First-principles data

At the r²SCAN level, AlC2GeMn4 in P-6m2 shows a magnitude of e²qQ/h at the Ge site of 72.8 MHz, a highest nuclear quadrupole resonance frequency of germanium of 12.1 MHz, an EFG tensor eigenvalue Vzz for C of 0.45 ×10²¹ V/m² and a ηQ(C) of 0.00.